Simulation summary

Q: What does r²SCAN give for lithium replacing carbon (Li_C) in Si2CN4 (silicon carbodiimide nitride) (No. 41)?
A: The unpaired electrons (charge +3) is 0.0, the unpaired electrons (charge +2) is 1, the unpaired electrons (charge +1) is 0.0, the unpaired electrons (charge 0) is 1, the unpaired electrons (charge -1) is 0.0 and the unpaired electrons (charge -3) is 0.0.

Q: What does r²SCAN give for cobalt replacing zirconium (Co_Zr) in ZrO2 (zirconium oxide) (No. 137) (remark: a lower state may be missing)?
A: The unpaired electrons (charge -4) is 1 and the unpaired electrons (charge -5) is 0.0.

Q: What does r²SCAN give for indium replacing tantalum (In_Ta) in Aurivillius-phase SBT (No. 36)?
A: The unpaired electrons (charge -1) is 1 and the unpaired electrons (charge -2) is 0.0.

Q: What does r²SCAN give for the gold interstitial (Au_i) in Al7BN8 (No. 8) (an ordered alloy) (remark: the spin is unsure; a lower state may be missing)?
A: The unpaired electrons (charge +2) is 1, the unpaired electrons (charge +1) is 0.0, the unpaired electrons (charge -1) is 0.0, the unpaired electrons (charge -2) is 1, the unpaired electrons (charge -3) is 0.0 and the local moment on the Au atom (charge +2, in its PAW sphere) is 0.23 μB.

Task: estimate the r²SCAN result for titanium replacing lanthanum (Ti_La) in rhombohedral lanthanum aluminum oxide (No. 167) (remark: the spin is unsure).
Answer: unpaired electrons (charge +1) 0.0, unpaired electrons (charge 0) 1, unpaired electrons (charge -1) 2, local moment on the Ti atom (charge 0, in its PAW sphere) 0.89 μB and local moment on the Ti atom (charge -1, in its PAW sphere) 1.63 μB

Task: estimate the r²SCAN result for Sr on Al's site in GaAl3P4 (P-43m) (an ordered alloy) (remark: the spin is unsure).
Answer: unpaired electrons (charge +1) 2, unpaired electrons (charge 0) 1, unpaired electrons (charge -1) 0.0 and local moment on the Sr atom (charge +1, in its PAW sphere) 0.13 μB